DFT results

At the r2SCAN meta-GGA level, GaIr2Y2 in C2/c shows a reflectance at a wavelength of 450 nm of 45 %, a reflectance at a wavelength of 550 nm of 46 %, a reflectance at a wavelength of 633 nm of 50 % and a reflectance at a wavelength of 650 nm of 50 %.
At the r2SCAN meta-GGA level, RhPtGa2 in P4/mmm shows an abs. cross section per particle volume (small sphere in water, 400–700 nm) of 17 μm²/μm³ and an abs. cross section per particle volume (small sphere in water, 700–1350 nm) of 6.1 μm²/μm³.